Computed values

crystal; symmetry; case; method; remark; surface formation energy [J/m²]
AlNiY; P-62m; (21-31) facet, ISPIN = 1; DFT (r2SCAN); -; 1.52
Zr6Hg2O; Fm-3m; (111) surface; DFT (r2SCAN); -; 1.41
W3Nb6Ta; P21/m; (10-2) facet; DFT (r2SCAN); -; 2.61
ZrTa2C2; Immm; (001) surface; DFT (r2SCAN); -; 2.78
ScRbSiO4; I-4; (120) facet; DFT (r2SCAN); -; 1.04
SnGa4ZnBeGeP8; P-42m; (110) facet; DFT (r2SCAN); -; 0.94
Na3CuTa2Sb2O12; P42/n; (112) surface; DFT (r2SCAN); perhaps lowered by a distortion; 1.25
Ir3ErB2; P6/mmm; (10-10) facet; DFT (r2SCAN); -; 2.31
Zn2Cr7SbSe2S6; P-31m; (2-1-12) surface; DFT (r2SCAN); -; 0.39
Hf6PtSb2; P-62m; (20-21) surface; DFT (r2SCAN); -; 1.81
CoTa3B5; P-62c; (11-23) facet, ISPIN = 1; DFT (r2SCAN); -; 3.15
W9Nb; P2/m; (013) facet; DFT (r2SCAN); -; 3.61
BaCuAlSi2S7; P31; (01-12) surface; DFT (r2SCAN); may be polar; 0.48
GaTa2Zr2B6; P3m1; (0001) facet; DFT (r2SCAN); -; 2.41
MnFeCoPt; F-43m; (111) surface; DFT (r2SCAN); -; 2.07
Al3IrNi2Y3; P-62m; (10-11) facet, ISPIN = 1; DFT (r2SCAN); -; 1.53
Ir2GaAl; P4/mmm; (110) surface; DFT (PBEsol); -; 1.58
CoNi; Pmma; (101) surface; DFT (r2SCAN); -; 2.48
Be2Ni2CoHo; Cmmm; (041) facet; DFT (r2SCAN); -; 2.32
Er2RuIr; P4/mmm; (114) surface; DFT (r2SCAN); -; 1.97
Zr2W3Si; P4332; (100) surface; DFT (r2SCAN); -; 2.67
PtMgY; P-62m; (0001) facet; DFT (r2SCAN); -; 1.21
Hf2SiB; I41md; (001) surface; DFT (r2SCAN); -; 2.53
Be2RuNi2Tm; Cmmm; (010) facet, ISPIN = 1; DFT (r2SCAN); -; 2.28